Formula, Symmetry, System, Theory, Remark, Result
Ca₂LaAlN, #65, -, DFT (PBEsol), -, mean density of states in a window of roughly ±0.4 eV centred on E_F 0.807 states/eV per atom
La2ScZrAs4, P2/m, -, r2SCAN+SOC, -, mean density of states in a window of roughly ±0.4 eV centred on E_F 0.281 states/eV per atom
Si₃GeSn₂, #156, "Al atom occupying a Si lattice site (AlSi) (site 5 of 6), 1 in 18", DFT (PBEsol), -, mean density of states in a window of roughly ±0.4 eV centred on E_F 0.175 states/eV per atom
Na2MnTiS4, P2/m, -, r2SCAN+rVV10, -, mean density of states in a window of roughly ±0.4 eV centred on E_F 0.249 states/eV per atom; highest spin moment of any atom 4.284 Bohr magnetons
Pt₅TlAs, #123, "neutral Tl vacancy (VTl), 28-atom cell", optB88-vdW, -, mean density of states in a window of roughly ±0.4 eV centred on E_F 0.518 states/eV per atom
AlB2-type NbB2, P6/mmm, -, AM05, -, mean density of states in a window of roughly ±0.4 eV centred on E_F 0.331 states/eV per atom
Mg2Cu3Ga, P63/mmc, "Sn substituting for Ga, 25% Sn", DFT-LDA, doubtful, mean density of states in a window of roughly ±0.4 eV centred on E_F 0.284 states/eV per atom
YbNi₂Si₂, #139, "Co atom occupying a Ni lattice site (CoNi), 1 in 10", HSE06 hybrid DFT, doubtful, mean density of states in a window of roughly ±0.4 eV centred on E_F 0.520 states/eV per atom
Ca₆TaO₈, #225, -, BEEF-vdW, -, mean density of states in a window of roughly ±0.4 eV centred on E_F 0.325 states/eV per atom
TaRu₂RhAl₂, #99, "neutral Rh vacancy (VRh) (site 1 of 2), 48-atom cell", DFT (PBEsol), -, mean density of states in a window of roughly ±0.4 eV centred on E_F 0.586 states/eV per atom
B₆C, #166, -, AM05, -, mean density of states in a window of roughly ±0.4 eV centred on E_F 0.165 states/eV per atom
MgHfRhGa, #216, "neutral Ga vacancy (VGa), 32-atom cell", r2SCAN meta-GGA, -, mean density of states in a window of roughly ±0.4 eV centred on E_F 0.470 states/eV per atom
Mg₄PdAg₂, #166, "neutral Mg on the Pd site (MgPd), 28-atom cell", OFR2, -, mean density of states in a window of roughly ±0.4 eV centred on E_F 0.325 states/eV per atom
rhombohedral molybdenum diboride, -, "Ti atom occupying a Mo lattice site (TiMo), 1 in 8", HISS, -, mean density of states in a window of roughly ±0.4 eV centred on E_F 0.217 states/eV per atom
ScCuGe, #157, "Al atom occupying a Ge lattice site (AlGe) (next to 3 Cu and 6 Sc), 1 in 9", r2SCAN+SOC, -, mean density of states in a window of roughly ±0.4 eV centred on E_F 0.275 states/eV per atom
HfNb₂Al₂, #127, -, HSE06 hybrid DFT, -, mean density of states in a window of roughly ±0.4 eV centred on E_F 0.491 states/eV per atom
Y₄Ir₇Ge₆, #229, "Sn atom occupying a Ge lattice site (SnGe), 8.33% Sn", r2SCAN+SOC, -, mean density of states in a window of roughly ±0.4 eV centred on E_F 0.362 states/eV per atom
Hf₄Nb₂Al₃C₃, #15, "neutral native Al interstitial (Alᵢ), 24-atom cell", r2SCAN meta-GGA, -, mean density of states in a window of roughly ±0.4 eV centred on E_F 0.327 states/eV per atom
FeCoPd2P2, P-4m2, -, HSE06 hybrid DFT, -, mean density of states in a window of roughly ±0.4 eV centred on E_F 0.338 states/eV per atom
GdIr2, Fd-3m, -, HSE06 hybrid DFT, -, mean density of states in a window of roughly ±0.4 eV centred on E_F 0.546 states/eV per atom; spin polarisation near the Fermi level 13.62 %; highest spin moment of any atom 7.167 Bohr magnetons
Li₂CaAg₂As₂, #166, "neutral As on the Ag site (AsAg), 28-atom cell", r2SCAN meta-GGA, -, mean density of states in a window of roughly ±0.4 eV centred on E_F 0.082 states/eV per atom
Ba₅Au₂Ga, #69, "Ag atom occupying an Au lattice site (AgAu), 1 in 8", r2SCAN meta-GGA, -, mean density of states in a window of roughly ±0.4 eV centred on E_F 0.976 states/eV per atom
Sc₂Nb₂Fe₂Si₃Ge, #8, -, r2SCAN+rVV10, -, "mean density of states in a window of roughly ±0.4 eV centred on E_F 0.707 states/eV per atom; energy of mixing ΔE_mix (reference states: ScNbFeSi₂ and ScNbFeGe₂, both in space group C2/m) 32.69 meV/atom"
PtNiCuAl, #47, "Mn atom occupying a Ni lattice site (MnNi), 1 in 8", DFT (PBEsol), -, mean density of states in a window of roughly ±0.4 eV centred on E_F 0.356 states/eV per atom; spin polarisation near the Fermi level -17.38 %; net magnetic moment of the simulation cell (spin only) 3.651 Bohr magnetons; highest spin moment of any atom 3.346 Bohr magnetons
A15 Mo₃Sn, #223, "Mg atom occupying a Mo lattice site (MgMo), 1 in 24", HSE06 hybrid DFT, -, mean density of states in a window of roughly ±0.4 eV centred on E_F 0.429 states/eV per atom
LaScP, #139, -, HSE06 hybrid DFT, -, mean density of states in a window of roughly ±0.4 eV centred on E_F 0.844 states/eV per atom; G_Hill 41.89 GPa; Young's modulus (Voigt–Reuss–Hill average) 106.6 GPa; C11 133.0 GPa; C12 58.25 GPa; C13 46.23 GPa
trilayer nickelate La438, -, "Li atom occupying a Ni lattice site (LiNi) (site 1 of 2), 1 in 6", HSE06 hybrid DFT, -, mean density of states in a window of roughly ±0.4 eV centred on E_F 0.031 states/eV per atom; spin polarisation near the Fermi level 99.51 %; net magnetic moment of the simulation cell (spin only) 3 Bohr magnetons; highest spin moment of any atom 0.866 Bohr magnetons
Si3C4, Imm2, "Ga substituting for Si (site 6 of 6), 8.33% Ga", DFT (PBEsol), -, mean density of states in a window of roughly ±0.4 eV centred on E_F 0.103 states/eV per atom
Sn₃Ge₃Si, #1, "neutral Si vacancy (VSi) (site 1 of 2), 42-atom cell", DFT (PBEsol), -, mean density of states in a window of roughly ±0.4 eV centred on E_F 0.184 states/eV per atom
Nb₇C₃N₄, #187, "P atom occupying a N lattice site (PN) (site 2 of 2), 25% P", r2SCAN-L, -, mean density of states in a window of roughly ±0.4 eV centred on E_F 0.508 states/eV per atom
ordered TaW₄.₅Mo₀.₅, #139, -, DFT-LDA, -, mean density of states in a window of roughly ±0.4 eV centred on E_F 0.425 states/eV per atom
ordered Hf₀.₅Zr₁.₅C, #164, "Ta atom occupying a Hf lattice site (TaHf), 25% Ta", vdW-DF-cx, -, mean density of states in a window of roughly ±0.4 eV centred on E_F 0.813 states/eV per atom